{"formula": "LuSbO4", "sg": "C2/m, no. 12", "xc": "DFT (r2SCAN)", "volume [Å³/atom]": 14.8}
{"formula": "Zn3S2Te", "sg": "I-4m2", "xc": "DFT (r2SCAN)", "volume [Å³/atom]": 22.3}